DFT results

Formula, Functional, Remark, Binding energy of the free neutral atom to the sheet (positive if bound) [eV]
Se interstitial within a freestanding 2H-WSe2 monolayer, rev-vdW-DF2, the same atoms are lower as another defect; not checked against measurements, -2.99
"S adatom on freestanding 1L-WS2 (2H, biaxial strain ε = +4%)", r2SCAN+rVV10, not checked against measurements, 1.93
free-standing 2H-MoS2 monolayer with an adsorbed Pd atom, HSE06 hybrid DFT, not checked against measurements, 1.62